DFT results

HfZrSeS3O2, sheet, -1% biaxial strain in its plane by PBEsol (remark: doubtful) → electron affinity 4.4 eV
WMoS2Te2, sheet, +3% biaxial strain in its plane by PBEsol → electron affinity 4.1 eV
antimony selenide, 2D form by PW91 → electron affinity 4.5 eV
Sb2AsPO8, 2D form by r2SCAN+D4 (remark: doubtful) → electron affinity 2.6 eV
WS2, sheet, +2% biaxial strain in its plane by rSCAN → electron affinity 4.4 eV
AsSbSeTe2, 2D form, ε_biax = +6% in plane by PBEsol → electron affinity 5.2 eV
molybdenum diselenide, 2D form, ε_biax = +3% in plane by MS2 → electron affinity 4.4 eV
GeSb2Se2Te2, 2D form, uniaxially strained by +1.5% along a shortest lattice vector, transverse dimensions unchanged by r2SCAN+SOC (remark: doubtful) → electron affinity 5.9 eV
NiPtO4, 2D form, ε_biax = +4% in plane by r²SCAN → electron affinity 7.0 eV
HfSnS4, 2D form, uniaxially strained by +4.5% along a shortest lattice vector, transverse dimensions unchanged by PBEsol → electron affinity 6.3 eV
germanium diselenide, 2D form by r²SCAN → electron affinity 5.7 eV
Ga6Te3SeS2, 2D form by LDA (remark: doubtful) → electron affinity 4.3 eV
MoSSe, 2D form by WC (remark: doubtful) → electron affinity 3.7 eV
lead chloride, 2D form, ε_biax = +4.5% in plane by HSE06 → electron affinity 3.9 eV
PbSnAs2, 2D form by rSCAN (remark: doubtful) → electron affinity 3.6 eV
Bi3SbTe6, 2D form, uniaxial strain εxx = -1.2%, x ∥ shortest lattice vector by HSE06@PBE → electron affinity 4.2 eV